We ran r2SCAN+rVV10 on SrAg2Te2(11-20) (P-3m1, trigonal) (13.9 Å thin film) and found that its theoretical band-gap energy is 1.58 eV.

When the (100) surface of Pd5Te (Cmmm) (8.1 Å film) is calculated with r²SCAN, the density of electronic states g(E) within roughly 0.2 eV on either side of the Fermi level is 0.833 states/eV per atom.

We ran SevenNet-0 (machine-learned potential) on Cu substituting for Rh (Cu_Rh) in CaRhGe2 (C2/m, monoclinic) (1/8 substitution) and found that its energy of substitution is 1.13 eV.

When a neutral missing Sn atom (v_Sn) in SnGeSi2Se8 (C2, monoclinic) (48-atom simulation cell, with respect to the elemental phases) is calculated with HSE06, the formation energy is 4.03 eV.

When PdNi3 (R-3m) is calculated with EAM (force field), the volume per atom is 12.1 Å³ per atom.

When RhCu4Al5(110) (P4/m, tetragonal) (9.3 Å thin film) is calculated with r²SCAN, the average nearest-neighbor distance ⟨d_NN⟩ is 2.502 angstrom, the distance between the top and bottom atomic planes of the slab is 8.233 angstrom and the shortest interatomic distance is 2.452 angstrom.

We ran HSE06+D3(BJ) on a sheet of AsP3 (Cm, monoclinic) (3-layer-thick film) (remark: doubtful) and found that its CBM depth below vacuum is 4.75 eV.

When a neutral missing K atom (v_K) (site 1 of 2) in K2TlSbCl6 (R3, rhombohedral) (periodic cell with 30 atoms) is calculated with r2SCAN+D3(BJ) (remark: doubtful: the moment doesn't fit the electron count, so bands are partly filled on this k-mesh), the theoretical widest DOS gap near the Fermi level E_F is 2.370 eV and the theoretical E_LUMO − E_HOMO is 0.000 eV.

When a sheet of PtSe2 (R-3m, rhombohedral) (3-layer-thick film) is calculated with rVV10, the VBM depth below vacuum is 5.09 eV.

We ran LDA on a neutral Se-on-Ag antisite (Se_Ag) (site 1 of 2) in Ag2CuAlSe4 (I-4, tetragonal) (periodic cell with 32 atoms) and found that its density of electronic states g(E) within roughly 0.4 eV on either side of the Fermi level is 0.549 states/eV per atom.

We ran PBEsol on Pt4CoNi3Ga4 (P-1, triclinic) and found that its volume per atom is 13.1 Å³ per atom.

We ran HSEsol on HgZn5S3Se3 (Pm, monoclinic) and found that its theoretical widest DOS gap near the Fermi level E_F is 1.956 eV and its theoretical E_LUMO − E_HOMO is 1.956 eV.